Formula	Case	Functional	Remark	avg. Pb Born effective charge (BEC, aa component) [e]	Mean Born charge of lead in the b direction [e]	Mean cc component of the Born effective charge tensor of Pb [e]	avg. Sr Born effective charge (BEC, aa component) [e]	Mean Born charge of strontium in the b direction [e]	Mean cc component of the Born effective charge tensor of Sr [e]
Ruddlesden-Popper Sr2TiO4 with 4 Pb for Sr in 4 formula units	lowest arrangement found, stress-free, space group P21/m, the ideal Ruddlesden-Popper cell's axes a ≤ b	PBEsol on r2SCAN+rVV10 geometries	not checked against measurements	3.79	2.86	2.81	2.39	2.39	3.34
Ruddlesden-Popper Sr3Ti2O7 with Sr-site Pb substitution (x = 4/2 per formula unit)	lowest arrangement found, stress-free, space group C2/m, the ideal Ruddlesden-Popper cell's axes a ≤ b	PBEsol on r2SCAN+rVV10 geometries	not checked against measurements; functionals give different space groups	3.74	2.94	3.36	2.61	2.61	2.96